hexagonal K3Bi [P63/mmc]; r2SCAN with spin–orbit coupling; valence spin splitting 0.00 meV; valence spin splitting coefficient α 0.00 eV Å; conduction spin splitting 0.00 meV; conduction spin splitting coefficient α 0.00 eV Å